{"formula": "ScNi₂P₂ (100)", "sg": "I4/mmm", "case": "3.7 Å slab", "xc": "r2SCAN", "density of states N(E) averaged over approximately E_F ± 0.2 eV [states/eV per atom]": 0.778}